Computed values

transition-state theory on HSE06-D3(BJ)//r²SCAN+rVV10 run on OH-terminated amorphous SiO2 (4.1 OH nm⁻²), reaction O-[C5H13O2Si]* + Ru(EtCp)(dmpd) → O-Ru(EtCp)* + [C5H13O2Si]dmpd (Ru(EtCp)(dmpd) = (2,4-dimethylpentadienyl)(ethylcyclopentadienyl)ruthenium) at a full inhibitor layer of trimethoxy(propyl)silane (bound by Si(nPr)(OMe)3 + H* → SiC5H13O2* + CH4O; 2.8 per nm²), less one molecule per cell,, A = 1.45 nm², P = 10 Pa (remark: not checked against measurements; a higher saddle may lie on the way; from a constrained structure, not a true saddle; one patch of a glass that a learned potential made; the separated products may be too high; the slab has a lower form; with estimated vibrations) finished: base-10 logarithm of the per-site net rate in s⁻¹ at 150 °C, assuming no competing reactions = -29.3, base-10 logarithm of the per-site net rate in s⁻¹ at 250 °C, assuming no competing reactions = -23.8, base-10 logarithm of the per-site net rate in s⁻¹ at 350 °C, assuming no competing reactions = -20.3
HSE06 on r²SCAN geometries run on InGaZnO4 with an amorphous structure, Zn atom (bonded to 4 O; 3.69 Å from the defect) at an O vacancy (charge +2; the missing O was bonded to 1 Ga and 2 Zn; nearest metals Zn at 1.9 Å, Ga at 2.1 Å, Zn at 2.6 Å, Zn at 2.8 Å and Zn at 3.3 Å) (remark: such values missed their lab check; a learned potential made the glass) finished: C_Q (e²qQ/h) of ⁶⁷Zn = 36.8 MHz